Simulation summary

Compound; Symmetry; Case; Theory; Calculated VBM–CBM gap [eV]
B3N2P; Imm2, orthorhombic; +1.5% shear strain between [001] and [100]; HSE06@PBE; 1.7